Computed values

Crystal  Space group  Case  Method  Remark  Result
purple plague (AuAl2)  Fm-3m, no. 225  Sc_Au defect, 1/16 substitution  r²SCAN  doubtful  electronic density of states near the Fermi level (within about 0.4 eV) 0.287 states/eV per atom
(110) orthorhombic CoGa2Al6 surface  Immm, no. 71  13.5 Å slab  GGA-PBEsol  -  E_surf 1.04 J m-2
trigonal Ga3NPSb  P3m1, no. 156  -  HSE  doubtful: it includes the strain energy of another functional's geometry  formation energy from the elements -0.02 eV per atom
Sr2Cu2ScAlN2  Imma  -  r2SCAN+D3(BJ)-ATM+SOC  doubtful: it includes the strain energy of another functional's geometry  formation energy from the elements -0.59 eV per atom
(110) tetragonal Mg2TaPt3 surface  P4/mmm, no. 123  8.1 Å slab  r2SCAN+SOC  -  work function 4.46 eV
monoclinic Ta2V2C3  C2/m, no. 12  -  PET-OMAD-S (machine-learned potential)  -  VRH shear modulus G 141.6 GPa; VRH-averaged elastic modulus E 354.1 GPa; Hill-averaged Poisson ratio 0.251; speed of sound (longitudinal, polycrystalline) 6.301 km s⁻¹; transverse acoustic velocity v_T in polycrystalline form 3.634 km s⁻¹; Θ_D (elastic) 539.2 K
monoclinic Hf2PtS3Se3  Cm, no. 8  2D slab, 1 ML  MS1  doubtful: it includes the strain energy of another functional's geometry  formation energy from the elements -1.07 eV per atom
orthorhombic Ca2MgAu3Al4  C222, no. 21  -  r²SCAN  -  electronic density of states near the Fermi level (within about 0.4 eV) 0.467 states/eV per atom
Zr6MnSi2  P31m  neutral Si vacancy, 27-atom cell  SCAN+rVV10  -  electronic density of states near the Fermi level (within about 0.4 eV) 1.041 states/eV per atom
ZrTeS4  -  Br substituting for S (next to 2 Te and 1 Zr) in a sheet, 1 in 48  GGA-PBEsol  -  work function 4.76 eV
γ′-TaCo3  -  As_Co defect, 1/24 substitution  BLYP  -  electronic density of states near the Fermi level (within about 0.4 eV) 0.864 states/eV per atom
monoclinic Sr2Ti3O8  C2/m, no. 12  Ta_Ti defect (site 2 of 2), 1/6 substitution  HSE  -  calculated width of the largest electronic gap close to E_F 3.309 eV; calculated energy separation between the highest filled and lowest empty states 0.507 eV; net spin magnetic moment per cell 1 Bohr magnetons; highest spin moment of any atom 0.688 Bohr magnetons